Crystal, Symmetry, Theory, Remark, ω_max(Γ) [cm^-1]
NbRuAs, "F4̄3m, No. 216", r2SCAN meta-GGA, without LO-TO splitting, 243